{"formula": "gallium nitride (GaN)", "case": "palladium replacing gallium, charge 0, spin 3/2, about C3v symmetry, nucleus: Ga with 4 N at 1.95 to 1.96 Å, 5.18 Å from the atom with the most spin", "xc": "DD-PBE0 on HSE06 geometries", "e²qQ/h for ⁶⁹Ga [MHz]": 3.40, "Voronoi atomic spin population ρ [electrons]": 0.001}
{"formula": "β-Ga2O3", "sg": "C2/m", "case": "Li on Ga's site next to interstitial Li, charge 0, spin 1/2, on the Ga site with 4 O at a mean 1.84 Å, about C1 symmetry, nucleus: Ga with 4 O at 1.81 to 1.88 Å, 1.88 Å from the atom with the most spin", "xc": "PBEsol on HSE06 geometries", "remark": "a lower, rearranged state exists", "e²qQ/h for ⁶⁹Ga [MHz]": -20.8, "Voronoi atomic spin population ρ [electrons]": -0.003}